Calculated properties

zinc-blende GaP in F-43m, N on P's site next to a vacancy of Ga, charge -2, spin 1/2, about C1 symmetry, nucleus: P with 4 Ga at 2.36 to 2.41 Å, 3.96 Å from the atom with the most spin
functional: HSE06
remark: the isotropic part lacks core polarization
principal ³¹P hyperfine value (smallest in size): 22.9 MHz
principal ³¹P hyperfine value (middle in size): 23.8 MHz
principal ³¹P hyperfine value (largest in size): 70.6 MHz